Simulation summary

HSE06 predicts that the Sn-Zn pair (Sn_In–Zn_In) in c-indium oxide (minimum-energy configuration at every charge state) (remark: not checked against measurements) has a lowest principal value of the elastic dipole (positive if it expands the crystal) (charge 0) of -7.9 eV, a middle principal value of the elastic dipole (positive if it expands the crystal) (charge 0) of -6.1 eV and a highest principal value of the elastic dipole (positive if it expands the crystal) (charge 0) of -4.8 eV.

r2SCAN predicts that a substitutional Au dopant neighboring an interstitial vanadium atom in diamond cubic silicon (minimum-energy configuration at every charge state) (remark: the spin is unsure) has a lowest principal value of the elastic dipole (positive if it expands the crystal) (charge 0) of 4.4 eV, a middle principal value of the elastic dipole (positive if it expands the crystal) (charge 0) of 4.4 eV and a highest principal value of the elastic dipole (positive if it expands the crystal) (charge 0) of 7.1 eV.

r2SCAN predicts that Cd on Ga's site in CuAu-I ordered InGaAs2 (space group P-4m2) (an ordered alloy, in its lowest form at each charge) (remark: not checked against measurements) has a lowest principal value of the elastic dipole (positive if it expands the crystal) (charge -1, Fermi level at the valence band top) of 3.4 eV, a middle principal value of the elastic dipole (positive if it expands the crystal) (charge -1, Fermi level at the valence band top) of 3.4 eV and a highest principal value of the elastic dipole (positive if it expands the crystal) (charge -1, Fermi level at the valence band top) of 5.0 eV.

PBEsol predicts that an interstitial O atom (O_i) in zinc-blende ZnTe (in the lowest-energy configuration along its migration path) (remark: not checked against measurements) has a lowest principal value of the elastic dipole (positive if it expands the crystal) (charge 0) of 1.9 eV, a middle principal value of the elastic dipole (positive if it expands the crystal) (charge 0) of 2.2 eV and a highest principal value of the elastic dipole (positive if it expands the crystal) (charge 0) of 7.9 eV.

PBEsol predicts that an interstitial Be atom (Be_i) in rutile germanium dioxide (in the lowest-energy configuration along its migration path) (remark: not checked against measurements) has a lowest principal value of the elastic dipole (positive if it expands the crystal) (charge +2, Fermi level at the valence band top) of 7.2 eV, a middle principal value of the elastic dipole (positive if it expands the crystal) (charge +2, Fermi level at the valence band top) of 10.9 eV and a highest principal value of the elastic dipole (positive if it expands the crystal) (charge +2, Fermi level at the valence band top) of 10.9 eV.

r2SCAN gives the P-S pair (P_Si–S_O) in alpha-quartz silica (minimum-energy configuration at every charge state) (remark: the pair may not be bound; the supercell may bias an open shell's anisotropy; not checked against measurements) a lowest principal value of the elastic dipole (positive if it expands the crystal) (charge +2, Fermi level at the valence band top) of -3.0 eV, a middle principal value of the elastic dipole (positive if it expands the crystal) (charge +2, Fermi level at the valence band top) of -1.4 eV and a highest principal value of the elastic dipole (positive if it expands the crystal) (charge +2, Fermi level at the valence band top) of 4.9 eV.

HSE06 gives the Hf-Y pair (Hf_La–Y_La) in hexagonal lanthanum oxide (minimum-energy configuration at every charge state) (remark: not checked against measurements) a lowest principal value of the elastic dipole (positive if it expands the crystal) (charge -1, Fermi level at the valence band top) of -6.4 eV, a middle principal value of the elastic dipole (positive if it expands the crystal) (charge -1, Fermi level at the valence band top) of -0.2 eV and a highest principal value of the elastic dipole (positive if it expands the crystal) (charge -1, Fermi level at the valence band top) of 2.4 eV.

DD-r²SCAN predicts that Tc on Zn's site in wurtzite ZnO (space group P63mc) (in its lowest form at each charge) (remark: the spin is unsure; not checked against measurements) has a lowest principal value of the elastic dipole (positive if it expands the crystal) (charge +2, Fermi level at the valence band top) of 5.8 eV, a middle principal value of the elastic dipole (positive if it expands the crystal) (charge +2, Fermi level at the valence band top) of 12.0 eV and a highest principal value of the elastic dipole (positive if it expands the crystal) (charge +2, Fermi level at the valence band top) of 12.8 eV.

HSE06 predicts that the Hf-Li pair (Hf_Al–Li_Al) in wurtzite aluminum nitride (space group P6_3mc, no. 186) (minimum-energy configuration at every charge state) (remark: not checked against measurements) has a lowest principal value of the elastic dipole (positive if it expands the crystal) (charge +1, Fermi level at the valence band top) of 12.8 eV, a middle principal value of the elastic dipole (positive if it expands the crystal) (charge +1, Fermi level at the valence band top) of 14.9 eV and a highest principal value of the elastic dipole (positive if it expands the crystal) (charge +1, Fermi level at the valence band top) of 16.6 eV.

DD-r²SCAN gives the N-H pair (N_C–H_i) in 4H-silicon carbide (minimum-energy configuration at every charge state) (remark: not checked against measurements) a lowest principal value of the elastic dipole (positive if it expands the crystal) (charge 0) of -3.2 eV, a middle principal value of the elastic dipole (positive if it expands the crystal) (charge 0) of 0.2 eV and a highest principal value of the elastic dipole (positive if it expands the crystal) (charge 0) of 2.0 eV.

DD-r²SCAN predicts that the Be-Be pair (Be_C–Be_C) in cubic diamond (carbon) (minimum-energy configuration at every charge state) has a lowest principal value of the elastic dipole (positive if it expands the crystal) (charge 0) of 1.7 eV, a middle principal value of the elastic dipole (positive if it expands the crystal) (charge 0) of 25.4 eV and a highest principal value of the elastic dipole (positive if it expands the crystal) (charge 0) of 25.4 eV.

HSE06 predicts that an interstitial Fe atom (Fe_i) in alpha-alumina (space group R-3c, no. 167) (minimum-energy configuration at every charge state) (remark: the spin is unsure; not checked against measurements) has a lowest principal value of the elastic dipole (positive if it expands the crystal) (charge +2, Fermi level at the valence band top) of 5.9 eV, a middle principal value of the elastic dipole (positive if it expands the crystal) (charge +2, Fermi level at the valence band top) of 5.9 eV and a highest principal value of the elastic dipole (positive if it expands the crystal) (charge +2, Fermi level at the valence band top) of 33.8 eV.

DD-r²SCAN predicts that the N-P pair (N_O–P_Si) in hafnon (hafnium silicate) (minimum-energy configuration at every charge state) (remark: not checked against measurements) has a lowest principal value of the elastic dipole (positive if it expands the crystal) (charge -2, Fermi level at the valence band top) of 8.8 eV, a middle principal value of the elastic dipole (positive if it expands the crystal) (charge -2, Fermi level at the valence band top) of 9.6 eV and a highest principal value of the elastic dipole (positive if it expands the crystal) (charge -2, Fermi level at the valence band top) of 23.1 eV.

PBEsol predicts that substitutional P on the Zr site (P_Zr) in B1 zirconium nitride (remark: not checked against measurements) has a lowest principal value of the elastic dipole (positive if it expands the crystal) of -3.0 eV, a middle principal value of the elastic dipole (positive if it expands the crystal) of -3.0 eV and a highest principal value of the elastic dipole (positive if it expands the crystal) of 0.0 eV.

r2SCAN predicts that La on Zr's site next to P on Si's site in ZrSiO4 (space group I41/amd) (in its lowest form at each charge) (remark: not checked against measurements) has a lowest principal value of the elastic dipole (positive if it expands the crystal) (charge 0) of 18.4 eV, a middle principal value of the elastic dipole (positive if it expands the crystal) (charge 0) of 22.4 eV and a highest principal value of the elastic dipole (positive if it expands the crystal) (charge 0) of 22.8 eV.

DD-r²SCAN predicts that Bi on Ge's site next to C on Ge's site in diamond-cubic Ge (space group Fd-3m) (in its lowest form at each charge) has a lowest principal value of the elastic dipole (positive if it expands the crystal) (charge 0) of -6.4 eV, a middle principal value of the elastic dipole (positive if it expands the crystal) (charge 0) of -6.4 eV and a highest principal value of the elastic dipole (positive if it expands the crystal) (charge 0) of 4.4 eV.

r2SCAN gives the N-N pair (N_O–N_O) in cuprite (cuprous oxide) (minimum-energy configuration at every charge state) (remark: the supercell may bias an open shell's anisotropy; not checked against measurements) a lowest principal value of the elastic dipole (positive if it expands the crystal) (charge -1, Fermi level at the valence band top) of -3.1 eV, a middle principal value of the elastic dipole (positive if it expands the crystal) (charge -1, Fermi level at the valence band top) of -1.9 eV and a highest principal value of the elastic dipole (positive if it expands the crystal) (charge -1, Fermi level at the valence band top) of -1.9 eV.

HSE06 predicts that an interstitial As atom (As_i) in cubic yttrium oxide (in the lowest-energy configuration along its migration path) (remark: not checked against measurements) has a lowest principal value of the elastic dipole (positive if it expands the crystal) (charge +3, Fermi level at the valence band top) of 8.7 eV, a middle principal value of the elastic dipole (positive if it expands the crystal) (charge +3, Fermi level at the valence band top) of 8.7 eV and a highest principal value of the elastic dipole (positive if it expands the crystal) (charge +3, Fermi level at the valence band top) of 18.6 eV.

DD-r²SCAN gives the La-W pair (La_Zr–W_Hf) in ordered Hf0.5Zr0.5O2 (space group Pc, no. 7) (chemically ordered alloy, most stable configuration at every charge state) (remark: not checked against measurements) a lowest principal value of the elastic dipole (positive if it expands the crystal) (charge +1, Fermi level at the valence band top) of 8.5 eV, a middle principal value of the elastic dipole (positive if it expands the crystal) (charge +1, Fermi level at the valence band top) of 12.1 eV and a highest principal value of the elastic dipole (positive if it expands the crystal) (charge +1, Fermi level at the valence band top) of 19.6 eV.

r2SCAN gives the Ca-Be pair (Ca_Ga–Be_i) in alpha-gallium nitride (minimum-energy configuration at every charge state) (remark: not checked against measurements) a lowest principal value of the elastic dipole (positive if it expands the crystal) (charge +1, Fermi level at the valence band top) of 18.8 eV, a middle principal value of the elastic dipole (positive if it expands the crystal) (charge +1, Fermi level at the valence band top) of 19.1 eV and a highest principal value of the elastic dipole (positive if it expands the crystal) (charge +1, Fermi level at the valence band top) of 24.9 eV.

PBEsol predicts that Y on B's site next to a vacancy of B in BN (space group F-43m) (in the lowest form on its migration path) (remark: not checked against measurements) has a lowest principal value of the elastic dipole (positive if it expands the crystal) (charge -3, Fermi level at the valence band top) of 22.9 eV, a middle principal value of the elastic dipole (positive if it expands the crystal) (charge -3, Fermi level at the valence band top) of 53.9 eV and a highest principal value of the elastic dipole (positive if it expands the crystal) (charge -3, Fermi level at the valence band top) of 64.9 eV.

r2SCAN gives Lu on Hf's site next to W on Hf's site in monoclinic HfO2 (space group P21/c) (in its lowest form at each charge) (remark: the supercell may bias an open shell's anisotropy; not checked against measurements) a lowest principal value of the elastic dipole (positive if it expands the crystal) (charge 0) of -0.3 eV, a middle principal value of the elastic dipole (positive if it expands the crystal) (charge 0) of 0.5 eV and a highest principal value of the elastic dipole (positive if it expands the crystal) (charge 0) of 0.8 eV.

r2SCAN gives the Ga-Si pair (Ga_As–Si_As) in zinc-blende gallium arsenide (minimum-energy configuration at every charge state) (remark: the spin is unsure) a lowest principal value of the elastic dipole (positive if it expands the crystal) (charge 0) of -4.9 eV, a middle principal value of the elastic dipole (positive if it expands the crystal) (charge 0) of 2.0 eV and a highest principal value of the elastic dipole (positive if it expands the crystal) (charge 0) of 7.4 eV.

HSE06 gives substitutional Cr on the Zn site (Cr_Zn) in sphalerite (zinc sulfide) (minimum-energy configuration at every charge state) (remark: not checked against measurements) a lowest principal value of the elastic dipole (positive if it expands the crystal) (charge 0) of -0.2 eV, a middle principal value of the elastic dipole (positive if it expands the crystal) (charge 0) of 2.9 eV and a highest principal value of the elastic dipole (positive if it expands the crystal) (charge 0) of 2.9 eV.

HSEsol gives F on O's site next to Zn on Sn's site in rutile SnO2 (space group P42/mnm) (in its lowest form at each charge) (remark: the supercell may bias an open shell's anisotropy; not checked against measurements) a lowest principal value of the elastic dipole (positive if it expands the crystal) (charge 0) of -5.3 eV, a middle principal value of the elastic dipole (positive if it expands the crystal) (charge 0) of 1.2 eV and a highest principal value of the elastic dipole (positive if it expands the crystal) (charge 0) of 10.9 eV.

PBEsol gives vanadium (V, which isn't a vacancy) on Co's site next to a vacancy of Co in hcp Co (space group P63/mmc) (in the lowest form on its migration path) (remark: a rival form or path lies close; the same calculation in RPBE missed its lab check) a lowest principal value of the elastic dipole (positive if it expands the crystal) of -5.5 eV, a middle principal value of the elastic dipole (positive if it expands the crystal) of -4.9 eV and a highest principal value of the elastic dipole (positive if it expands the crystal) of -3.3 eV.

HSE06 predicts that substitutional Ni on the Al site (Ni_Al) in B3 aluminum arsenide (minimum-energy configuration at every charge state) (remark: not checked against measurements) has a lowest principal value of the elastic dipole (positive if it expands the crystal) (charge -1, Fermi level at the valence band top) of -2.1 eV, a middle principal value of the elastic dipole (positive if it expands the crystal) (charge -1, Fermi level at the valence band top) of -2.1 eV and a highest principal value of the elastic dipole (positive if it expands the crystal) (charge -1, Fermi level at the valence band top) of 1.5 eV.

DD-r²SCAN predicts that Li on Mg's site next to Na on Mg's site in MgO (space group Fm-3m) (in its lowest form at each charge) (remark: the supercell may bias an open shell's anisotropy; not checked against measurements) has a lowest principal value of the elastic dipole (positive if it expands the crystal) (charge -1, Fermi level at the valence band top) of 4.6 eV, a middle principal value of the elastic dipole (positive if it expands the crystal) (charge -1, Fermi level at the valence band top) of 7.1 eV and a highest principal value of the elastic dipole (positive if it expands the crystal) (charge -1, Fermi level at the valence band top) of 9.1 eV.

HSE06 predicts that N on P's site next to P on In's site in zinc-blende InP (space group F-43m) (in its lowest form at each charge) (remark: the pair may not be bound) has a lowest principal value of the elastic dipole (positive if it expands the crystal) (charge +2, Fermi level at the valence band top) of -15.6 eV, a middle principal value of the elastic dipole (positive if it expands the crystal) (charge +2, Fermi level at the valence band top) of -14.3 eV and a highest principal value of the elastic dipole (positive if it expands the crystal) (charge +2, Fermi level at the valence band top) of -6.4 eV.

HSE06 gives Be on Ga's site next to Si on Ga's site in beta-Ga2O3 (space group C2/m) (in its lowest form at each charge) (remark: the supercell may bias an open shell's anisotropy; not checked against measurements) a lowest principal value of the elastic dipole (positive if it expands the crystal) (charge +1, Fermi level at the valence band top) of -14.7 eV, a middle principal value of the elastic dipole (positive if it expands the crystal) (charge +1, Fermi level at the valence band top) of -13.2 eV and a highest principal value of the elastic dipole (positive if it expands the crystal) (charge +1, Fermi level at the valence band top) of -8.5 eV.

RPBE gives substitutional Be on the Ta site (Be_Ta) in rock-salt tantalum carbide (remark: not checked against measurements) a lowest principal value of the elastic dipole (positive if it expands the crystal) of -6.8 eV, a middle principal value of the elastic dipole (positive if it expands the crystal) of -6.8 eV and a highest principal value of the elastic dipole (positive if it expands the crystal) of -3.2 eV.

HSE06 predicts that Si on B's site next to a vacancy of B in cubic BAs (space group F-43m) (in the lowest form on its migration path) (remark: not checked against measurements) has a lowest principal value of the elastic dipole (positive if it expands the crystal) (charge -2, Fermi level at the valence band top) of 8.3 eV, a middle principal value of the elastic dipole (positive if it expands the crystal) (charge -2, Fermi level at the valence band top) of 10.7 eV and a highest principal value of the elastic dipole (positive if it expands the crystal) (charge -2, Fermi level at the valence band top) of 11.0 eV.